First-principles data

Formula & Symmetry & System & Functional & Remark & Result \\
\hline
Ba$_3$SSe$_2$ & C2/c, #15 & neutral Se vacancy (site 1 of 2), supercell size: 36 atoms & LDA & doubtful: a missing or small moment may come from starting with too little spin, or none & total magnetic moment per cell 0.000 Bohr magnetons; max. atomic spin moment m$_s$ 0.000 Bohr magnetons \\
BiAlF$_6$ & R-3, #148 & neutral Al vacancy, supercell size: 32 atoms & r²SCAN & - & total magnetic moment per cell 3 Bohr magnetons; max. atomic spin moment m$_s$ 0.296 Bohr magnetons \\
tantalum tetrachloride & C2/m, #12 & neutral Cl vacancy (site 1 of 3), supercell size: 40 atoms & r²SCAN+D3(BJ) & - & total magnetic moment per cell 1 Bohr magnetons; max. atomic spin moment m$_s$ 0.192 Bohr magnetons \\
URuGa & P31m, #157 & neutral Ru vacancy (next to 3 Ga and 6 U), supercell size: 27 atoms & LDA & doubtful & total magnetic moment per cell 0.000 Bohr magnetons \\
Na$_2$MoF$_6$ & P-31m, #162 & neutral antisite Mo on the Na sublattice, supercell size: 27 atoms & r²SCAN & - & total magnetic moment per cell 11 Bohr magnetons; max. atomic spin moment m$_s$ 2.025 Bohr magnetons \\
Fe2PtNiN & P4/mmm & Co substitutional on Ni, site fraction 1/6 & HSE06 & - & total magnetic moment per cell 41.27 Bohr magnetons; max. atomic spin moment m$_s$ 3.244 Bohr magnetons \\
FeBi$_2$F$_8$ & C2/m, #12 & neutral F vacancy (2-fold site), supercell size: 33 atoms & r²SCAN & - & total magnetic moment per cell 13 Bohr magnetons; max. atomic spin moment m$_s$ 3.747 Bohr magnetons \\
CuH$_3$NCl & I2$_1$3, #199 & neutral antisite N on the Cl sublattice, supercell size: 48 atoms & LDA & - & total magnetic moment per cell 2 Bohr magnetons; max. atomic spin moment m$_s$ 1.416 Bohr magnetons \\
cinnabar-type cadmium telluride & - & Ru replacing Cd, on 1 of 12 sublattice sites & rVV10 & doubtful: the moment doesn't fit the electron count, so bands are partly filled on this k-mesh & total magnetic moment per cell 1.885 Bohr magnetons; max. atomic spin moment m$_s$ 1.197 Bohr magnetons \\
CuPN$_2$ & I-42d, #122 & Ga replacing P, on 1 of 8 sublattice sites & r²SCAN & - & total magnetic moment per cell 2 Bohr magnetons; max. atomic spin moment m$_s$ 0.202 Bohr magnetons \\
In$_5$Ga$_3$Se$_5$S$_3$ & P3m1, #156 & P replacing S (site 1 of 3), on 1 of 9 sublattice sites & HSE06+D3(BJ) & doubtful & total magnetic moment per cell 1 Bohr magnetons \\
NaLa$_2$NbO$_6$ & R3, #146 & Ce replacing La (site 2 of 2), on 1 of 6 sublattice sites & PBEsol+SOC & - & total magnetic moment per cell 0.963 Bohr magnetons; max. atomic spin moment m$_s$ 0.834 Bohr magnetons; magnitude of the largest atomic orbital magnetic moment 0.532 Bohr magnetons \\